Within r²SCAN, Na2PdS2 (space group No. 36) is found to have a softest optical mode frequency at q = 0 (negative if unstable) of 35.00 cm-1.
ordered Cs1.5Rb0.5Te (space group No. 115) (biaxially strained by +1.5% in the (001) plane, cell otherwise fixed) was studied in vdW-DF3-opt1, where its softest optical mode frequency at q = 0 (negative if unstable) equals 37.24 cm-1.